According to SevenNet-0 (machine-learned potential), Ca on the Y site (Ca_Y) in trigonal MgYAg [P31m] (1 in 9) has an energy of substitution of 0.06 eV.
At the DFT-PBE level, I on the S site (I_S) in cubic Tl₃VS₄ [I4̄3m] (1 in 16) (remark: doubtful: it includes the strain energy of another functional's geometry) shows an energy of substitution of 0.59 eV.
According to DFT-PBEsol, Ru on the In site (Ru_In) (site 4 of 5) in monoclinic In₅N₂P₃ [Cm] (1 in 15) has an energy of substitution of 0.19 eV.
At the SevenNet-l3i5 (machine-learned potential) level, Sb substituting for Te (site 1 of 8) in WMo3Te8 [Pm] (1 in 16) (remark: doubtful: it includes the strain energy of another functional's geometry) shows an energy of substitution of 0.80 eV.
At the optB88-vdW level, Sb on the Te site (Sb_Te) (site 2 of 4) in trigonal GeBi₄Te₇ [P3̄m1] (1 in 21) (remark: doubtful: it includes the strain energy of another functional's geometry) shows an energy of substitution of 1.20 eV.
According to DFT (LDA), As on the Ge site (As_Ge) (site 4 of 4) in monoclinic GeSi₂ [Cm] (1 in 12) (remark: doubtful: it includes the strain energy of another functional's geometry) has an energy of substitution of 0.49 eV.
At the SevenNet-0 (machine-learned potential) level, Pb on the Al site (Pb_Al) in hexagonal TiAl [P6̄m2] (1 in 18) shows an energy of substitution of 0.98 eV.
According to DFT-PBEsol, P substituting for O (next to 1 Nb and 1 Ta) in TaNbO5 [P21/m] (1 in 20) (remark: doubtful: it includes the strain energy of another functional's geometry) has an energy of substitution of 6.44 eV.
At the PBE+D3 level, Sb on the Mg site (Sb_Mg) (site 2 of 2) in trigonal MgZn₂O₃ [P3m1] (1 in 6) (remark: doubtful: it includes the strain energy of another functional's geometry) shows an energy of substitution of 5.81 eV.
According to DFT-PBEsol, B on the Si site (B_Si) in orthorhombic ordered Ge₀.₈₇₅Si₀.₁₂₅ [Amm2] (1 in 4) (remark: doubtful) has an energy of substitution of 0.82 eV.
According to MACE-MPA-0 (machine-learned potential), Pb on the In site (Pb_In) in tetragonal InSi₂TaO₈ [I4̄m2] (1 in 4) has an energy of substitution of 2.40 eV.
According to optB88-vdW, Hf on the Ta site (Hf_Ta) in tetragonal TaMo₄ [I4/m] (1 in 5) (remark: doubtful: it includes the strain energy of another functional's geometry) has an energy of substitution of 0.15 eV.
According to DFT-PBE, As on the P site (As_P) (site 2 of 3) in monoclinic ordered In₀.₅Al₀.₅P₀.₇₅Sb₀.₂₅ [Pm] (1 in 12) (remark: doubtful: it includes the strain energy of another functional's geometry) has an energy of substitution of 0.05 eV.
At the PW91 level, Pb on the Na site (Pb_Na) in rhombohedral ordered Na₀.₅Li₀.₅Ta₀.₅Nb₀.₅O₃ [R3] (1 in 4) (remark: doubtful: it includes the strain energy of another functional's geometry) shows an energy of substitution of 3.13 eV.
At the DFT-PBEsol level, As on the Ge site (As_Ge) in zinc-blende Si₀.₅Ge₀.₅ [F4̄3m] (1 in 16) shows an energy of substitution of 0.58 eV.
According to SevenNet-0 (machine-learned potential), N on the O site (N_O) (site 2 of 3) in monoclinic SnSi₂O₆ [C2] (1 in 24) has an energy of substitution of 5.00 eV.
According to SevenNet-l3i5 (machine-learned potential), Se on the N site (Se_N) (site 2 of 2) in β-Si₃N₄ [P6₃/m] (1 in 16) has an energy of substitution of 5.18 eV.
According to revPBE, Al substituting for Si in tetragonal WSi2 [I4/mmm] (1 in 18) has an energy of substitution of 0.08 eV.
At the DFT-PBE level, Mg on the Na site (Mg_Na) (site 2 of 2) in cubic Na₂Cd₃S₄ [P4̄3m] (1 in 8) (remark: doubtful: it includes the strain energy of another functional's geometry) shows an energy of substitution of 0.35 eV.
According to PET-OMAD-S (machine-learned potential), N on the C site (N_C) (next to 2 Mo, 3 Ta and 1 W) in monoclinic ordered TaW₀.₅Mo₀.₅C₂ [C2] (1 in 12) has an energy of substitution of -1.90 eV.
According to PBE+D3(BJ), S on the Te site (S_Te) (site 3 of 3) in trigonal ordered BiTe₀.₅Se₀.₅ [P3m1] (1 in 9) has an energy of substitution of -0.29 eV.
According to PET-OMAD-S (machine-learned potential), Sb on the Sn site (Sb_Sn) in orthorhombic ordered Au₃Sn₀.₅Ge₀.₅ [Pmm2] (1 in 4) has an energy of substitution of 0.45 eV.
At the r2SCAN+D3(BJ) level, Br substituting for S (site 4 of 4) in Sn2S2SeTe [P1] (1 in 8) shows an energy of substitution of -0.30 eV.
According to DFT-r2SCAN, Pb on the Ge site (Pb_Ge) (next to 6 Co and 3 Ti) in trigonal Ti₃Co₃Ge₂Si [P3] (1 in 6) has an energy of substitution of 2.21 eV.